DFT results

HSE06-D3//r²SCAN+rVV10 gives ZrCp(NMe2)3 adsorbed on Si(100)-(2×1), with one F on each dimer atom (coverage 0.85 per nm², intact) (remark: not checked against measurements; at best metastable, as a reacted form is lower in r2SCAN+rVV10) a binding energy to the surface (negative if bound) of -1.45 eV. rev-vdW-DF2 gives adsorbed CH3 on Al-terminated Al3Ti(110) carrying 6.4 pre-adsorbed I per nm² (1.4 nm² cell) (remark: this method missed its lab check on clean surfaces; an adsorbed state may be short-lived; the layer has a lower arrangement that the search missed) a ΔE_ads (negative for stable adsorption) of -1.20 eV. RPBE//rev-vdW-DF2 predicts that SiH3N(CH3)2 adsorbed on Ru/Si-terminated CsCl-type RuSi(110) precovered with 6.2 CO per nm² (0.97 nm² cell) (remark: the same calculation in rev-vdW-DF2 missed its lab check on clean surfaces; the surface itself rearranges; an adsorbed state may be short-lived) has a ΔE_ads (negative for stable adsorption) of 0.36 eV. RPBE//rev-vdW-DF2 gives HI adsorbed on (0001)-oriented Ru precovered with ethylbenzene at 1.3 × 10¹⁴ molecules/cm² (1.59 nm² cell, PhEt: ethylbenzene) (remark: the same calculation in rev-vdW-DF2 missed its lab check on clean surfaces) a ΔE_ads (negative for stable adsorption) of -0.01 eV. rev-vdW-DF2//r²SCAN+rVV10 predicts that PH3 adsorbed on GaAs(100)-(2×2), ending in As dimers with one H each (coverage 0.78 per nm², intact) (remark: not checked against measurements) has a binding energy to the surface (negative if bound) of -0.27 eV. rev-vdW-DF2 gives AlH3(N(CH3)3) adsorbed on Al-terminated γ-TiAl(110) precovered with 8.8 Cl per nm² (1.37 nm² cell) (remark: this method missed its lab check on clean surfaces; the surface itself rearranges; the layer rearranges into a lower form than its reference; an adsorbed state may be short-lived; it may split as it lands; the layer has a lower arrangement that the search missed; the search may have missed a lower arrangement of the layer; may include a further rebuilding of the surface; the layer is metastable) a ΔE_ads (negative for stable adsorption) of -1.97 eV. RPBE//rev-vdW-DF2 gives Al(C2H5)3 adsorbed on Al-terminated RuAl(100) precovered with 2.5 Me-amd per nm² (1.61 nm² cell, Me-amd: N,N'-dimethylacetamidinate) (remark: the same calculation in rev-vdW-DF2 missed its lab check on clean surfaces) a ΔE_ads (negative for stable adsorption) of 1.91 eV. r²SCAN+rVV10//rev-vdW-DF2 gives CH3CH(CH3)OH adsorbed on Rh(111) precovered with 2.5 Me-amd per nm² (1.57 nm² cell, Me-amd: N,N'-dimethylacetamidinate) (remark: the same calculation in rev-vdW-DF2 missed its lab check on clean surfaces; the slab's lower magnetic state isn't used) a ΔE_ads (negative for stable adsorption) of -0.94 eV. optB88-vdW//rev-vdW-DF2 gives Al(CH3)3 on Al/Sc-terminated Al3Sc(111) with 4.3 preadsorbed N(CH3)2 per nm² (1.16 nm² cell) (remark: the same calculation in rev-vdW-DF2 missed its lab check on clean surfaces; the surface itself rearranges) a ΔE_ads (negative for stable adsorption) of -1.06 eV. optB88-vdW//rev-vdW-DF2 predicts that H2 adsorbed on Si-terminated MnP-type RhSi(011) (axes b < a < c) precovered with 8.8 Cl per nm² (1.58 nm² cell) (remark: the same calculation in rev-vdW-DF2 missed its lab check on clean surfaces) has a ΔE_ads (negative for stable adsorption) of -0.09 eV. optB88-vdW//rev-vdW-DF2 gives chd adsorbed on Mo(110) precovered with 8.0 Cl per nm² (1.12 nm² cell, chd: 1,3-cyclohexadiene) (remark: the same calculation in rev-vdW-DF2 missed its lab check on clean surfaces) a ΔE_ads (negative for stable adsorption) of -0.53 eV. r²SCAN+rVV10//rev-vdW-DF2 gives Cu(Me-amd) adsorbed on Al-terminated θ-CuAl2(001) precovered with 15.7 Al per nm² (1.46 nm² cell, Me-amd: N,N'-dimethylacetamidinate) (remark: the same calculation in rev-vdW-DF2 missed its lab check on clean surfaces; the surface itself rearranges; an adsorbed state may be short-lived) a ΔE_ads (negative for stable adsorption) of -5.43 eV. r²SCAN+rVV10//rev-vdW-DF2 predicts that SiH4 adsorbed on Si-terminated NiSi2(111) precovered with 15.6 Si per nm² (1.15 nm² cell) (remark: the same calculation in rev-vdW-DF2 missed its lab check on clean surfaces) has a ΔE_ads (negative for stable adsorption) of -0.18 eV and a ΔE_ads relative to the clean surface (positive = weaker adsorption) of 0.02 eV. r²SCAN+rVV10 gives CO on F/H-terminated AlN(10-10) (one F atop every surface Al, one H atop every surface N) (coverage 1.08 per nm², intact) (remark: not checked against measurements) a binding energy to the surface (negative if bound) of -0.26 eV. rev-vdW-DF2//r²SCAN+rVV10 predicts that W(CO)6 on the clean rutile SnO2(110) surface (coverage 0.78 per nm², intact) (remark: not checked against measurements; depends on the slab's thickness) has a binding energy to the surface (negative if bound) of -0.79 eV. RPBE-D3//r²SCAN+rVV10 predicts that H2O2 on amorphous HfO2 (6.7 F per nm²) (coverage 0.84 per nm², intact) (remark: not checked against measurements; one small patch, and a learned potential made the glass; the surface is metastable, as it has a lower form; a bond of the surface opens) has a binding energy to the surface (negative if bound) of -0.87 eV.